Relaxed structures from a DFT study of these cases:
- an O vacancy with 2 Y in place of 2 Hf beside it near the interface of monoclinic HfO2(001) on amorphous SiO2
- an O vacancy near the interface of monoclinic HfO2(001) on amorphous SiO2

They can include metastable forms and reference structures, such as a clean host or a free molecule. Learned potentials proposed many of the starting structures, and made any amorphous part.

A periodic cell (Hf48O177Si39Y2, charge +2), relaxed in r2SCAN:
266
Lattice="11.4649 0 0 0.1224 11.5557 0 0 0 26.6217" pbc="T T T"
O 0.517 4.038 0.011
O 10.466 1.788 0.066
O 2.839 8.6 0.078
O 7.9 8.805 0.107
O 3.429 11.276 0.061
O 6.085 4.097 0.244
O 1.132 6.692 0.16
O 2.744 2.236 0.49
O 9.614 5.212 0.527
O 0.533 9.264 0.458
O 7.395 0.221 0.602
Hf 5.598 11.348 0.707
O 5.378 6.913 0.773
Hf 3.451 6.723 0.989
Hf 9.951 8.947 0.963
Hf 0.744 2.169 1.19
Hf 7.708 4.429 1.192
Hf 9.105 0.722 1.374
Hf 4.657 3.128 1.378
Hf 2.359 10.046 1.53
Hf 0.085 5.511 1.556
Hf 6.778 7.912 1.649
O 8.248 2.616 1.746
O 3.548 4.819 1.719
O 1.153 0.257 1.757
O 5.808 9.65 1.855
O 10.601 7.292 1.981
O 5.424 1.371 2.334
O 7.702 6.086 2.419
O 10.087 10.615 2.379
O 0.863 3.705 2.512
O 3.244 8.293 2.541
O 10.76 1.671 2.704
O 8.564 8.588 2.701
O 3.829 10.9 2.736
O 6.245 3.944 2.772
O 1.66 6.214 2.763
O 8.098 0.487 3.247
O 3.49 2.773 3.208
O 10.292 5.045 3.202
O 1.193 9.663 3.234
O 5.851 7.511 3.469
Hf 0.28 11.484 3.641
Hf 7.086 2.214 3.656
Hf 2.558 4.541 3.678
Hf 9.451 6.894 3.691
Hf 4.79 9.275 3.728
Hf 3.916 0.975 4.019
Hf 10.809 3.273 4.126
Hf 6.273 5.605 4.134
Hf 1.72 7.863 4.106
Hf 8.62 10.23 4.078
O 1.889 0.673 4.407
O 4.271 5.315 4.423
O 6.606 9.966 4.418
O 8.802 2.949 4.464
O 11.182 7.473 4.548
O 5.815 1.235 5.006
O 10.501 10.472 5.037
O 1.256 3.547 5.069
O 8.17 5.85 5.072
O 3.59 8.172 5.12
O 11.1 1.388 5.318
O 6.548 3.696 5.346
O 4.32 10.645 5.326
O 2.008 5.989 5.373
O 8.906 8.309 5.354
O 3.54 1.961 5.875
O 10.433 4.307 5.911
O 1.306 8.918 5.888
O 8.227 11.227 5.898
O 5.901 6.498 6.007
Hf 1.539 1.639 6.282
Hf 8.426 3.956 6.316
Hf 3.877 6.257 6.329
Hf 10.802 8.528 6.335
Hf 6.23 10.88 6.274
Hf 9.857 0.329 6.708
Hf 5.268 2.656 6.689
Hf 7.645 7.259 6.747
Hf 3.043 9.577 6.723
Hf 0.706 4.958 6.754
O 6.631 9.024 7.033
O 8.939 2.155 7.134
O 4.299 4.433 7.095
O 2.125 11.381 7.097
O 11.287 6.769 7.215
O 6.148 0.952 7.641
O 1.585 3.254 7.679
O 8.508 5.561 7.712
O 3.924 7.859 7.704
O 10.836 10.18 7.658
O 0.041 1.168 7.939
O 4.726 10.427 7.921
O 6.969 3.524 7.963
O 2.375 5.81 8.008
O 9.303 8.089 8.023
O 4.195 2.318 8.497
O 1.932 9.188 8.486
O 8.864 11.522 8.489
O 11.054 4.586 8.557
O 6.579 6.936 8.618
Hf 7.869 1.783 8.916
Hf 3.257 4.102 8.946
Hf 5.578 8.694 8.874
Hf 1.037 11.024 8.931
Hf 10.156 6.388 9.04
Hf 4.655 0.506 9.266
Hf 9.363 9.74 9.338
Hf 0.084 2.77 9.364
Hf 7.057 5.113 9.377
Hf 2.383 7.42 9.37
O 7.34 9.383 9.618
O 2.707 0.02 9.774
O 5.021 4.865 9.782
O 9.577 2.202 9.926
O 0.435 6.96 9.942
O 11.221 9.948 10.218
O 6.526 0.76 10.254
O 1.977 3.074 10.257
O 8.872 5.367 10.329
O 4.294 7.675 10.303
O 0.49 0.92 10.525
O 7.175 3.226 10.523
O 5.082 10.111 10.521
O 2.749 5.53 10.618
O 9.563 7.879 10.796
O 4.237 1.643 11.005
O 1.983 8.77 11.066
O 8.863 10.83 11.104
O 11.219 3.819 11.156
Hf 7.014 10.331 11.404
Hf 4.678 5.889 11.53
O 6.66 6.107 11.488
Hf 2.321 1.135 11.553
Y 9.093 3.566 11.678
Hf 11.482 8.16 11.707
Hf 5.965 2.173 11.786
Hf 3.665 9.339 11.787
Hf 1.419 4.541 11.946
Y 10.478 0.119 12.027
O 4.96 3.951 12.403
Hf 8.313 7.046 12.392
O 7.187 8.693 12.408
O 3.369 11.13 12.46
O 1.433 6.788 12.635
O 6.157 0.134 12.834
O 2.477 2.949 12.779
O 11.037 9.729 12.761
O 3.962 7.632 12.935
O 0.932 0.62 13.095
O 10.433 7.005 13.149
O 7.348 2.792 13.221
O 9.045 5.037 13.255
O 3.266 5.277 13.336
O 9.411 1.439 13.509
Si 3.832 3.478 13.544
O 0.239 4.659 13.547
Si 2.711 6.8 13.618
O 4.706 1.931 13.676
Si 10.431 5.539 13.964
Si 5.42 0.583 14.198
O 1.835 9.737 14.183
Si 8.181 1.992 14.331
O 8.18 7.196 14.424
Si 1.208 11.272 14.402
O 6.815 1.005 15.086
O 3.654 3.581 15.126
O 2.424 7.353 15.113
O 11.224 11.101 15.139
O 4.751 11.172 15.178
O 2.128 0.42 15.435
O 10.39 5.352 15.571
Si 1.93 8.838 15.557
O 9.328 9.248 15.605
Si 8.468 7.87 15.848
O 8.332 2.559 15.873
Si 10.696 9.922 16.137
O 0.46 8.844 16.22
Si 3.451 11.192 16.187
Si 6.967 1.937 16.549
O 7.03 8.09 16.526
O 2.997 9.659 16.478
O 5.759 2.967 16.607
Si 4.324 3.755 16.557
O 4.546 5.333 16.718
O 9.27 7.051 17.019
Si 10.383 5.882 17.099
O 0.39 6.455 17.447
O 3.706 0.479 17.498
O 3.317 3.117 17.634
O 4.724 7.84 17.64
O 10.414 10.562 17.577
O 7.045 1.015 17.834
Si 6.204 8.485 17.835
O 6.298 10.095 17.841
Si 4.294 6.314 17.976
O 10.08 4.814 18.314
Si 3.104 1.707 18.396
O 2.776 6.215 18.437
O 1.55 1.446 18.711
Si 1.257 6.537 18.807
Si 6.973 11.224 18.774
O 5.264 5.738 19.128
Si 10.062 10.788 19.133
O 6.734 7.911 19.273
O 8.45 10.854 19.311
O 1.209 8.003 19.444
O 10.643 0.597 19.609
O 3.994 1.783 19.726
Si 10.811 4.528 19.77
Si 0.449 1.542 19.911
O 11.317 3.022 19.944
O 0.65 5.482 19.861
O 10.672 9.589 20.028
O 5.907 11.39 19.96
Si 6.274 6.57 20.069
O 7.537 5.638 20.381
Si 0.68 9.084 20.487
O 1.784 10.281 20.484
Si 4.803 0.84 20.754
O 9.864 4.833 21.046
O 1.198 1.125 21.307
O 5.865 1.751 21.539
O 5.458 6.861 21.455
O 3.664 0.075 21.644
Si 8.391 5.067 21.626
Si 2.18 11.335 21.663
O 5.2 4.224 21.921
O 0.573 8.521 22.007
O 7.736 3.659 22.157
Si 6.24 3.062 22.374
Si 5.011 5.721 22.517
O 8.346 6.197 22.809
O 3.523 5.852 23.08
O 1.681 10.647 23.072
Si 0.739 9.331 23.396
O 5.972 5.791 23.823
O 6.035 2.554 23.911
Si 7.349 6.565 24.046
O 10.756 9.752 23.965
O 10.097 0.648 24.304
O 1.632 4.737 24.304
O 7.042 8.122 24.293
O 11.255 2.922 24.37
Si 3.157 5.178 24.514
O 8.245 10.359 24.475
O 3.52 1.405 24.568
O 1.332 8.364 24.55
O 10.604 5.407 24.736
Si 9.771 10.718 24.78
Si 4.772 2.441 24.886
O 4.042 3.875 24.912
Si 0.287 4.317 25.024
Si 11.074 1.558 25.167
Si 7.237 9.384 25.295
O 8.043 5.97 25.402
O 1.101 0.999 25.643
O 3.377 6.203 25.705
O 5.914 10.187 25.715
Si 9.62 6.134 25.781
Si 2.733 1.042 25.942
O 10.079 7.646 25.991
Si 1.352 8.178 26.146
O 5.183 1.813 26.353
O 9.906 10.723 26.412

A periodic cell (Hf48O177Si39Y2, charge +2), relaxed in HSE06:
266
Lattice="11.4649 0 0 0.1224 11.5557 0 0 0 26.6217" pbc="T T T"
O 0.514 4.027 0.022
O 10.463 1.791 0.092
O 2.854 8.588 0.073
O 7.918 8.812 0.109
O 3.419 11.271 0.08
O 1.151 6.683 0.188
O 6.107 4.089 0.288
O 2.754 2.241 0.498
O 9.618 5.223 0.528
O 0.562 9.252 0.483
O 7.418 0.221 0.606
O 5.436 6.96 0.734
Hf 5.654 11.356 0.656
Hf 3.527 6.727 0.911
Hf 9.978 8.954 0.958
Hf 0.756 2.167 1.193
Hf 7.719 4.425 1.211
Hf 9.094 0.727 1.386
Hf 4.681 3.131 1.36
Hf 0.101 5.523 1.549
Hf 2.373 10.039 1.528
Hf 6.798 7.939 1.65
O 3.58 4.846 1.743
O 1.167 0.254 1.782
O 8.278 2.627 1.811
O 5.82 9.673 1.874
O 10.612 7.295 2.003
O 5.434 1.392 2.352
O 7.712 6.102 2.432
O 10.1 10.627 2.412
O 0.871 3.713 2.516
O 3.249 8.294 2.547
O 10.792 1.674 2.724
O 8.591 8.6 2.717
O 6.272 3.952 2.803
O 1.635 6.205 2.809
O 3.819 10.894 2.775
O 3.485 2.772 3.199
O 10.289 5.041 3.206
O 1.202 9.66 3.247
O 8.104 0.48 3.266
O 5.856 7.511 3.467
Hf 0.297 11.477 3.636
Hf 7.105 2.212 3.65
Hf 2.58 4.545 3.652
Hf 9.469 6.891 3.682
Hf 4.805 9.275 3.715
Hf 3.934 0.984 4.002
Hf 10.818 3.278 4.114
Hf 6.287 5.617 4.122
Hf 1.73 7.863 4.093
Hf 8.641 10.233 4.087
O 1.906 0.68 4.424
O 6.632 9.96 4.445
O 8.825 2.921 4.516
O 4.288 5.302 4.45
O 11.194 7.476 4.579
O 5.823 1.229 5.027
O 1.26 3.542 5.077
O 8.173 5.848 5.077
O 3.597 8.164 5.129
O 10.52 10.464 5.089
O 11.112 1.377 5.33
O 4.347 10.63 5.342
O 6.572 3.685 5.368
O 2.027 5.979 5.391
O 8.929 8.306 5.374
O 3.56 1.981 5.871
O 10.453 4.322 5.911
O 1.327 8.929 5.899
O 8.253 11.248 5.919
O 5.915 6.51 6.008
Hf 1.561 1.665 6.242
Hf 8.454 3.95 6.306
Hf 3.9 6.245 6.312
Hf 10.831 8.539 6.331
Hf 6.257 10.889 6.263
Hf 9.881 0.331 6.725
Hf 5.287 2.654 6.686
Hf 0.726 4.96 6.739
Hf 7.653 7.265 6.724
Hf 3.08 9.562 6.702
O 4.331 4.432 7.121
O 6.659 9.035 7.058
O 2.179 11.397 7.104
O 9.013 2.176 7.223
O 11.309 6.772 7.241
O 6.188 0.963 7.672
O 1.6 3.267 7.689
O 8.519 5.579 7.693
O 3.943 7.857 7.715
O 10.864 10.178 7.754
O 0.08 1.177 7.921
O 4.755 10.43 7.934
O 7.006 3.519 7.97
O 2.397 5.8 8.009
O 9.316 8.094 8.043
O 4.216 2.308 8.51
O 1.955 9.182 8.483
O 8.875 11.516 8.519
O 11.053 4.567 8.561
O 6.604 6.946 8.62
Hf 1.135 11.056 8.846
Hf 7.884 1.781 8.934
Hf 3.276 4.094 8.94
Hf 5.605 8.696 8.864
Hf 10.149 6.364 8.997
Hf 4.691 0.503 9.272
Hf 7.063 5.111 9.339
Hf 2.435 7.404 9.342
Hf 9.316 9.73 9.339
Hf 0.114 2.767 9.353
O 7.355 9.405 9.646
O 5.05 4.866 9.791
O 2.881 11.538 9.793
O 0.442 6.9 9.974
O 9.582 2.061 10.119
O 6.551 0.764 10.286
O 1.974 3.07 10.252
O 8.877 5.333 10.259
O 4.325 7.664 10.295
O 11.261 9.908 10.267
O 0.55 0.897 10.444
O 7.19 3.229 10.523
O 5.114 10.105 10.545
O 2.778 5.5 10.615
O 9.601 7.851 10.85
O 4.246 1.612 11.025
O 2.019 8.67 11.035
O 11.215 3.724 11.181
O 8.926 10.779 11.165
Hf 7.033 10.359 11.434
Hf 4.708 5.878 11.524
O 6.689 6.122 11.54
Hf 2.332 1.085 11.556
Y 9.061 3.684 11.691
Hf 0.085 7.979 11.663
O 11.351 10.027 11.7
Y 10.344 0.551 11.844
Hf 5.965 2.193 11.794
Hf 3.677 9.311 11.761
Hf 1.423 4.495 11.944
O 4.94 3.948 12.394
Hf 8.289 7.11 12.484
O 7.149 8.743 12.454
O 3.29 11.065 12.479
O 1.459 6.697 12.57
O 2.477 2.916 12.788
O 6.189 0.174 12.856
O 3.939 7.614 12.934
O 0.784 0.632 13.029
O 7.311 2.879 13.247
O 9.09 5.162 13.218
O 10.506 7.146 13.262
O 3.266 5.247 13.355
O 9.38 1.572 13.541
Si 3.825 3.475 13.548
O 0.227 4.7 13.52
Si 2.699 6.76 13.595
O 4.708 1.941 13.662
Si 10.467 5.62 13.978
O 1.537 9.681 14.056
Si 5.432 0.617 14.21
Si 1.05 11.264 14.321
Si 8.138 2.092 14.367
O 8.161 7.222 14.472
O 2.287 7.347 15.038
O 11.056 11.062 15.027
O 6.802 1.062 15.107
O 3.669 3.559 15.131
O 4.712 11.213 15.143
O 2.018 0.359 15.322
Si 1.785 8.833 15.456
O 10.409 5.394 15.576
O 9.225 9.264 15.72
O 8.286 2.625 15.915
Si 8.405 7.852 15.912
Si 3.364 11.179 16.083
O 0.377 8.889 16.227
Si 10.606 9.959 16.156
O 2.941 9.628 16.272
Si 6.944 1.961 16.597
Si 4.287 3.746 16.584
O 6.954 8.024 16.567
O 5.725 2.969 16.676
O 4.491 5.326 16.74
Si 10.366 5.888 17.117
O 9.22 7.022 17.058
O 3.561 0.435 17.418
O 0.347 6.504 17.489
O 3.258 3.078 17.616
O 10.428 10.684 17.567
O 4.656 7.846 17.682
O 7.036 0.996 17.843
O 6.288 10.078 17.845
Si 6.148 8.471 17.869
Si 4.249 6.309 18.001
O 10.088 4.785 18.299
Si 3.039 1.661 18.365
O 2.733 6.175 18.447
O 1.495 1.426 18.723
Si 1.231 6.54 18.84
Si 6.971 11.199 18.781
O 5.233 5.734 19.133
Si 10.064 10.805 19.139
O 6.685 7.908 19.301
O 8.451 10.829 19.297
O 1.246 7.995 19.492
O 10.611 0.6 19.685
O 3.98 1.693 19.653
Si 10.791 4.516 19.772
O 0.612 5.486 19.881
Si 0.429 1.538 19.951
O 11.314 3.02 19.963
O 10.69 9.572 19.969
O 5.916 11.354 19.974
Si 6.239 6.557 20.084
O 7.5 5.621 20.376
Si 0.68 9.088 20.5
O 1.772 10.29 20.498
Si 4.793 0.814 20.732
O 9.824 4.814 21.024
O 1.204 1.127 21.329
O 5.84 1.77 21.472
O 5.427 6.852 21.461
O 3.663 0.071 21.642
Si 8.36 5.049 21.617
Si 2.18 11.332 21.683
O 5.2 4.221 21.93
O 0.545 8.542 22.018
O 7.719 3.639 22.15
Si 6.222 3.043 22.361
Si 5.002 5.713 22.532
O 8.334 6.186 22.786
O 3.511 5.818 23.075
O 1.69 10.636 23.083
Si 0.734 9.332 23.418
O 5.975 5.807 23.82
O 6.009 2.482 23.874
Si 7.36 6.568 24.035
O 10.758 9.768 23.977
O 10.1 0.653 24.329
O 1.65 4.685 24.317
O 7.079 8.127 24.279
O 11.232 2.924 24.39
Si 3.171 5.145 24.517
O 8.255 10.37 24.494
O 3.492 1.379 24.565
O 1.322 8.363 24.569
O 10.635 5.419 24.748
Si 9.778 10.724 24.806
Si 4.758 2.396 24.87
O 4.067 3.843 24.895
Si 0.297 4.309 25.036
Si 11.067 1.566 25.194
Si 7.249 9.38 25.294
O 8.071 5.973 25.375
O 1.097 1.026 25.684
O 3.421 6.173 25.68
O 5.912 10.155 25.705
Si 9.636 6.139 25.781
Si 2.74 1.04 25.961
O 10.1 7.643 26.015
Si 1.359 8.16 26.165
O 5.165 1.778 26.339
O 9.939 10.72 26.429

A periodic cell (Hf48O177Si39Y2, charge +1, net moment 1 μB), relaxed in HSE06:
266
Lattice="11.4649 0 0 0.1224 11.5557 0 0 0 26.6217" pbc="T T T"
O 0.513 4.03 0.021
O 10.466 1.79 0.088
O 2.847 8.592 0.072
O 7.912 8.812 0.103
O 3.421 11.274 0.077
O 1.145 6.683 0.187
O 6.105 4.097 0.287
O 2.749 2.245 0.495
O 9.612 5.224 0.52
O 0.554 9.254 0.485
O 7.416 0.22 0.596
O 5.424 6.965 0.731
Hf 5.65 11.36 0.665
Hf 3.517 6.728 0.922
Hf 9.97 8.957 0.96
Hf 0.754 2.167 1.199
Hf 7.715 4.426 1.216
Hf 9.089 0.73 1.385
Hf 4.68 3.136 1.371
Hf 2.369 10.04 1.532
Hf 0.095 5.522 1.557
O 3.575 4.846 1.74
Hf 6.787 7.94 1.652
O 1.166 0.258 1.778
O 8.275 2.627 1.803
O 5.812 9.676 1.868
O 10.599 7.292 1.992
O 5.427 1.389 2.345
O 7.702 6.103 2.429
O 10.091 10.627 2.395
O 0.865 3.712 2.516
O 3.243 8.293 2.542
O 10.786 1.672 2.723
O 8.582 8.6 2.707
O 6.265 3.949 2.801
O 1.631 6.204 2.804
O 3.813 10.894 2.773
O 3.482 2.775 3.202
O 10.283 5.041 3.202
O 1.198 9.663 3.242
O 8.096 0.483 3.255
O 5.847 7.514 3.462
Hf 0.291 11.48 3.641
Hf 7.099 2.214 3.657
Hf 2.569 4.546 3.667
Hf 9.457 6.893 3.684
Hf 4.794 9.277 3.724
Hf 3.921 0.984 4.012
Hf 10.814 3.276 4.124
Hf 6.276 5.619 4.131
Hf 1.723 7.864 4.1
Hf 8.628 10.235 4.082
O 1.897 0.675 4.428
O 4.279 5.307 4.446
O 6.617 9.963 4.435
O 8.816 2.925 4.507
O 11.185 7.479 4.561
O 5.814 1.237 5.018
O 1.254 3.549 5.077
O 8.167 5.853 5.074
O 3.588 8.174 5.126
O 10.505 10.472 5.058
O 11.112 1.383 5.334
O 4.336 10.639 5.341
O 6.564 3.69 5.364
O 2.021 5.986 5.387
O 8.916 8.309 5.359
O 3.549 1.972 5.875
O 10.441 4.319 5.908
O 1.314 8.923 5.892
O 8.239 11.246 5.902
O 5.906 6.513 6.003
Hf 1.552 1.641 6.276
Hf 8.441 3.951 6.314
Hf 3.889 6.257 6.321
Hf 10.814 8.535 6.33
Hf 6.245 10.887 6.268
Hf 9.868 0.33 6.719
Hf 5.277 2.657 6.69
Hf 0.714 4.959 6.746
Hf 7.648 7.267 6.733
Hf 3.054 9.578 6.718
O 6.644 9.033 7.047
O 4.319 4.438 7.114
O 2.143 11.386 7.122
O 8.987 2.172 7.196
O 11.293 6.768 7.22
O 6.163 0.961 7.655
O 1.59 3.26 7.687
O 8.507 5.575 7.695
O 3.928 7.864 7.71
O 10.845 10.182 7.689
O 0.056 1.163 7.947
O 4.743 10.43 7.928
O 6.993 3.516 7.97
O 2.387 5.807 8.008
O 9.314 8.094 8.023
O 4.197 2.313 8.497
O 1.936 9.183 8.483
O 8.869 11.514 8.496
O 11.053 4.577 8.551
O 6.585 6.937 8.611
Hf 7.889 1.77 8.932
Hf 3.266 4.102 8.941
Hf 5.601 8.698 8.866
Hf 1.056 11.015 8.924
Hf 10.149 6.378 9.009
Hf 4.663 0.507 9.265
Hf 9.367 9.734 9.35
Hf 0.099 2.771 9.363
Hf 7.06 5.11 9.351
Hf 2.405 7.416 9.353
O 7.352 9.383 9.636
O 5.036 4.865 9.792
O 2.853 11.542 9.803
O 0.436 6.956 9.938
O 9.594 2.103 10.05
O 6.523 0.77 10.263
O 1.976 3.089 10.257
O 8.873 5.331 10.269
O 4.301 7.681 10.298
O 11.211 9.968 10.281
O 0.544 0.935 10.489
O 7.19 3.225 10.521
O 5.098 10.111 10.527
O 2.766 5.529 10.609
O 9.578 7.845 10.791
O 4.241 1.647 11.006
O 1.98 8.758 11.046
O 8.861 10.841 11.107
O 11.218 3.801 11.155
Hf 7.019 10.339 11.409
Hf 4.699 5.9 11.517
O 6.678 6.129 11.512
Hf 2.34 1.12 11.559
Hf 11.496 8.103 11.65
Y 9.085 3.628 11.671
Hf 5.967 2.19 11.781
Hf 3.656 9.351 11.76
Y 10.42 0.327 11.884
Hf 1.42 4.536 11.937
O 4.961 3.964 12.401
O 7.195 8.733 12.448
Hf 8.306 7.086 12.457
O 3.347 11.115 12.483
O 1.44 6.77 12.578
O 10.98 9.831 12.579
O 6.163 0.162 12.833
O 2.482 2.95 12.785
O 3.942 7.65 12.922
O 0.861 0.618 13.053
O 7.34 2.825 13.226
O 9.081 5.097 13.217
O 10.463 7.091 13.193
O 3.268 5.285 13.324
O 9.399 1.477 13.508
Si 3.835 3.497 13.535
O 0.252 4.7 13.533
Si 2.696 6.801 13.58
O 4.706 1.95 13.666
Si 10.456 5.591 13.948
O 1.708 9.706 14.127
Si 5.417 0.607 14.187
Si 8.169 2.021 14.328
Si 1.123 11.253 14.347
O 8.157 7.181 14.461
O 6.806 1.026 15.082
O 3.687 3.605 15.12
O 2.365 7.349 15.064
O 11.143 11.053 15.082
O 4.726 11.21 15.157
O 2.057 0.381 15.379
Si 1.877 8.832 15.506
O 10.4 5.381 15.556
O 9.296 9.211 15.682
O 8.322 2.566 15.877
Si 8.428 7.83 15.884
Si 3.4 11.188 16.125
O 0.443 8.858 16.236
Si 10.663 9.915 16.151
O 2.987 9.641 16.377
Si 6.967 1.933 16.553
O 5.759 2.959 16.637
Si 4.33 3.752 16.563
O 6.988 8.058 16.553
O 4.554 5.326 16.748
Si 10.359 5.863 17.095
O 9.208 6.991 17.054
O 3.621 0.456 17.453
O 0.337 6.482 17.475
O 3.305 3.095 17.61
O 10.429 10.606 17.574
O 4.688 7.839 17.673
O 7.052 0.991 17.821
Si 6.176 8.47 17.858
O 6.295 10.077 17.86
Si 4.263 6.31 17.993
O 10.091 4.759 18.285
Si 3.074 1.688 18.37
O 2.734 6.19 18.401
O 1.524 1.458 18.713
Si 1.23 6.524 18.814
Si 6.983 11.209 18.774
Si 10.072 10.782 19.135
O 5.207 5.741 19.163
O 6.705 7.894 19.291
O 8.46 10.839 19.303
O 1.224 7.972 19.487
O 10.641 0.582 19.641
O 3.987 1.735 19.681
Si 10.794 4.502 19.757
Si 0.444 1.531 19.931
O 0.632 5.453 19.853
O 11.301 3.003 19.972
O 10.685 9.568 20.002
O 5.927 11.385 19.964
Si 6.241 6.557 20.087
O 7.494 5.606 20.368
Si 0.681 9.069 20.504
O 1.783 10.265 20.491
Si 4.801 0.829 20.736
O 9.829 4.824 21.008
O 1.211 1.107 21.31
O 5.845 1.769 21.5
O 5.445 6.862 21.471
O 3.67 0.061 21.627
Si 8.365 5.051 21.61
Si 2.188 11.315 21.669
O 5.211 4.228 21.934
O 0.56 8.522 22.022
O 7.73 3.642 22.153
Si 6.231 3.051 22.375
Si 5.01 5.72 22.537
O 8.333 6.196 22.77
O 3.517 5.826 23.075
O 1.698 10.627 23.071
Si 0.736 9.327 23.416
O 5.982 5.812 23.824
O 6.02 2.5 23.89
Si 7.366 6.58 24.027
O 10.757 9.774 23.955
O 10.103 0.656 24.323
O 1.65 4.69 24.313
O 7.078 8.137 24.268
O 11.236 2.926 24.389
Si 3.169 5.155 24.518
O 8.255 10.373 24.485
O 3.498 1.388 24.565
O 1.316 8.366 24.573
O 10.637 5.421 24.744
Si 9.779 10.725 24.798
Si 4.761 2.408 24.879
O 4.066 3.853 24.888
Si 0.298 4.312 25.038
Si 11.071 1.565 25.193
Si 7.247 9.389 25.293
O 8.078 5.982 25.359
O 1.101 1.02 25.671
O 3.414 6.183 25.68
O 5.91 10.165 25.699
Si 9.64 6.145 25.778
Si 2.741 1.044 25.961
O 10.1 7.65 26.003
Si 1.352 8.162 26.171
O 5.163 1.788 26.344
O 9.94 10.717 26.416
